Computed values

- rutile SnO2, substitutional Ge on the Sn site, isotropic average, with 1e20 neutral defects per cm³: r2SCAN + T-matrix and Boltzmann transport (remark: this method missed its lab check) loss of lattice thermal conductivity (LTC) at room temperature 9.5 %, additional thermal resistivity at room temperature 2.2 m K/kW
- the gas-phase reaction TiCl3(acac) → TiCl3 + acac, acac: acetylacetonato: PBE0-D3(BJ) (remark: not checked against measurements) bond dissociation enthalpy, ΔH_298 360.4 kJ mol⁻¹, reaction entropy ΔSr (298 K, 1 bar) 209 J/(mol K)
- the reaction AlClI* → AlI* + Cl* on Al/Rh-terminated RhAl(110): rev-vdW-DF2 (remark: this method missed its lab check; a pose with a barely broken bond is lower; a lower path, on which other bonds change too, may exist) activation energy from the adsorbed reactant 0.55 eV
- InP (space group F-43m) doped with 7.3×10²⁰ cm⁻³ Si occupying 3.7% of the In sublattice, neutral dopants in a periodic supercell, lattice constants fixed at the undoped r2SCAN+rVV10 values, without SOC: HSE06 on r2SCAN geometries (remark: this method missed its lab check) BM shift (undoped host, RBA, same electron density n) 1.114 eV, Drude effective mass of the dopant-free host with as many conduction electrons, modelled with rigid bands 0.273 m0, unscreened plasma frequency ħω_p (rigid-band model of the undoped host, same electron density) 1.92 eV
- Al in Fm-3m, no. 225, defect pair of copper and off-center sulfur, each replacing one aluminum atom,, supercell size: 108 sites: DFT-r2SCAN (remark: this method missed its lab check on indium's pairs in Cu and Ag; may include binding to the vacancy beside S; may not be converged with the k-mesh) Eb of the most stable configuration found (Eb > 0 for attraction) 0.121 eV
- polar orthorhombic (Pca21) HfO2 with N on 1.56% of the anion sites and F on 1.56% of the anion sites, at zero stress, Hf32O62NF supercell without domain walls, tensor axes: 1 long axis, 3 along P (P = 0 in fluorite): DFT (LDA) (remark: not checked against measurements) elastic constant C44 95 GPa, elastic constant C55 101 GPa, elastic constant C66 141 GPa
- reaction Ru(acac)* → Ru* + acac* on Ru(10-11), acac: acetylacetonate: r2SCAN+rVV10//rev-vdW-DF2 (remark: the same calculation in rev-vdW-DF2 missed its lab check; close to its periodic image, so may depend on the cell's size; the barrier may be too low, as DFT didn't follow the whole path) activation energy from the adsorbed reactant 0.68 eV
- InGaZnO4 (amorphous, low density, 4.75 g/cm³), Zn atom (neighbours O at 1.86, 1.88 and 1.91 Å; nearest metal Ga at 3.06 Å; 4.64 Å from the defect) at an O vacancy holding two H (charge +1; as H2; the missing O was bonded to 1 Ga and 2 Zn; nearest metals Ga at 1.8 Å, Zn at 2.6 Å, Zn at 2.8 Å, In at 3.1 Å and Ga at 3.7 Å): LAK on r2SCAN geometries (remark: a learned potential made the glass; the structure isn't a minimum in HSE06; this form is never the stable one in HSE06) integrated s spin density within the atom's PAW sphere 0.004 electrons, p-orbital spin population in the atom's PAW sphere 0.003 electrons, on-site d spin population (PAW sphere) 0.001 electrons